Calculated properties

- BiNbO4 [C2/c]: PBEsol absorption edge at α = 10 μm⁻¹ 2.774 eV, reflectivity at 589 nm 24.59 %, real refractive index (589 nm) 2.968, k (589 nm) 0.000, real refractive index (193 nm) 2.251, k (193 nm) 1.754
- orthorhombic B3N2P [Fmm2], at 3 GPa: HSE06+D3(BJ) absorption edge at α = 10 μm⁻¹ 3.196 eV, reflectivity at 589 nm 21.25 %, real refractive index (589 nm) 2.710, k (589 nm) 0.002, real refractive index (193 nm) 1.980, k (193 nm) 0.954
- Sc2MnTeO8 [Cmmm], spins alternating (001) planes: PBEsol absorption edge at α = 10 μm⁻¹ 2.468 eV, reflectivity at 589 nm 23.58 %, real refractive index (589 nm) 2.867, k (589 nm) 0.231, real refractive index (193 nm) 1.636, k (193 nm) 1.379
- Ba2OTe [P4/nmm], -2% biaxial strain in the (001) plane: PBEsol absorption edge at α = 10 μm⁻¹ 2.763 eV, reflectivity at 589 nm 22.40 %, real refractive index (589 nm) 2.781, k (589 nm) 0.193, real refractive index (193 nm) 1.877, k (193 nm) 1.905
- rhombohedral Tl3TeO3F3 [R3]: revPBE0 absorption edge at α = 10 μm⁻¹ 4.824 eV, reflectivity at 589 nm 9.679 %, real refractive index (589 nm) 1.903, k (589 nm) 0.000, real refractive index (193 nm) 2.275, k (193 nm) 0.485
- orthorhombic BeCd2Te3 [Cmc21], lattice fixed to that of BeHg2Te3: HSE06 absorption edge at α = 10 μm⁻¹ 3.218 eV, reflectivity at 589 nm 24.02 %, real refractive index (589 nm) 2.922, k (589 nm) 0.001, real refractive index (193 nm) 1.762, k (193 nm) 2.457
- monoclinic As4Se2S3 [C2/c], ε_[100] = -1.2%, uniaxial: MGGAC absorption edge at α = 10 μm⁻¹ 2.250 eV, reflectivity at 589 nm 30.54 %, real refractive index (589 nm) 3.436, real refractive index (193 nm) 2.062, k (193 nm) 1.764
- orthorhombic lead carbonate (PbCO3) [Pmmn]: r²SCANh absorption edge at α = 10 μm⁻¹ 5.237 eV, reflectivity at 589 nm 12.25 %, real refractive index (589 nm) 2.077, k (589 nm) 0.000, real refractive index (193 nm) 2.762, k (193 nm) 0.801 [observed: PbCO3 (cerussite, Pnma): refractive index 2.08 (at 589 nm, single value)]
- trigonal Ba3As2S8 [P-3m1], biaxially strained by +0.75% in the (0001) plane: PBEsol absorption edge at α = 10 μm⁻¹ 2.857 eV, reflectivity at 589 nm 23.20 %, real refractive index (589 nm) 2.842, k (589 nm) 0.198, real refractive index (193 nm) 2.042, k (193 nm) 2.161
- monoclinic SrAg2SnS3Se [P21]: r²SCAN absorption edge at α = 10 μm⁻¹ 2.386 eV, reflectivity at 589 nm 26.33 %, real refractive index (589 nm) 3.097, k (589 nm) 0.173, real refractive index (193 nm) 2.071, k (193 nm) 1.781
- orthorhombic ZrSeTe [I212121], +1% axial strain along [010] at fixed cross-section: HSE06 absorption edge at α = 10 μm⁻¹ 2.345 eV, reflectivity at 589 nm 25.93 %, real refractive index (589 nm) 3.071, k (589 nm) 0.099, real refractive index (193 nm) 1.439, k (193 nm) 1.288
- BaCu2Se2 [Pnma], +3% biaxial strain in the (001) plane: r²SCAN absorption edge at α = 10 μm⁻¹ 2.118 eV, reflectivity at 589 nm 30.05 %, real refractive index (589 nm) 3.357, k (589 nm) 0.462, real refractive index (193 nm) 2.215, k (193 nm) 1.980
- tetragonal Mg2Ti2Ir2InAl [P-4m2], biaxially strained by -1% in the (001) plane: HSE06 absorption edge at α = 10 μm⁻¹ 1.926 eV, reflectivity at 589 nm 49.48 %, real refractive index (589 nm) 5.535, k (589 nm) 1.059, real refractive index (193 nm) 2.048, k (193 nm) 2.653
- rhombohedral BaAl2HfO6 [R-3]: revTPSS absorption edge at α = 10 μm⁻¹ 5.568 eV, reflectivity at 589 nm 9.214 %, real refractive index (589 nm) 1.872, k (589 nm) 0.000, real refractive index (193 nm) 2.239, k (193 nm) 0.743
- hexagonal lanthanum fluoride (LaF3) [P63/mmc], ε_[0001] = -1%, uniaxial: GW (G0W0 from PBEsol) absorption edge at α = 10 μm⁻¹ 11.15 eV, reflectivity at 589 nm 5.106 %, real refractive index (589 nm) 1.584, k (589 nm) 0.000, real refractive index (193 nm) 1.659, k (193 nm) 0.000 [observed: unstrained LaF3 (P-3c1): refractive index 1.6 (approximate)]
- LiAgCrO4 [I-4], +2.4% uniaxial strain along [001]: PBEsol absorption edge at α = 10 μm⁻¹ 1.852 eV, reflectivity at 589 nm 31.61 %, real refractive index (589 nm) 3.137, k (589 nm) 1.111, real refractive index (193 nm) 1.757, k (193 nm) 0.996